DFT results

According to PBEsol, wurtzite ZnO co-doped with Li (8.33% of cation sites) and Y (8.33% of cation sites) (cell and ions relaxed to zero stress, single Zn₄₀Li₄Y₄O₄₈ SQS cell) (remark: not checked against measurements) has a squared thickness-mode coupling factor k_t² of 11.7 %.

At the r2SCAN+rVV10 level, wurtzite ZnS with Cd on 16.7% of the cation sites (stress-free, one quasi-random Zn40Cd8S48 cell) (remark: not checked against measurements) shows a squared thickness-mode coupling factor k_t² of 0.7 %.

According to PBEsol, wurtzite ZnS with Ca on 33.3% of the cation sites (stress-free, one quasi-random Zn32Ca16S48 cell) (remark: not checked against measurements) has a squared thickness-mode coupling factor k_t² of 16.8 %.

At the HSE06 level, wurtzite-type ZnO containing Zr at 4.17% of cation sites and charge-balancing cation vacancies at 4.17% of cation sites (cell and ions relaxed to zero stress, single Zn₄₄Zr₂O₄₈ SQS cell) (remark: not checked against measurements) shows a squared thickness-mode coupling factor k_t² of 4.4 %.

According to LDA, wurtzite ZnO with Cd on 8.33% of the cation sites ((0001) film at -3% biaxial strain, one quasi-random Zn44Cd4O48 cell) (remark: not checked against measurements; the gap is narrow, which makes responses unsure) has a squared thickness-mode coupling factor k_t² of 4.0 %.

According to HSE06, wurtzite-type ZnO containing Zr at 2.08% of cation sites and charge-balancing cation vacancies at 2.08% of cation sites (cell and ions relaxed to zero stress, single Zn₄₆ZrO₄₈ SQS cell) (remark: not checked against measurements) has a squared thickness-mode coupling factor k_t² of 6.2 %.

According to r2SCAN, hexagonal wurtzite ZnO having Na on 8.33% of its cation sites and compensating vacancies on 4.17% of its O sites (cell and ions relaxed to zero stress, single Zn₄₄Na₄O₄₆ SQS cell) (remark: not checked against measurements) has a squared thickness-mode coupling factor k_t² of 8.3 %.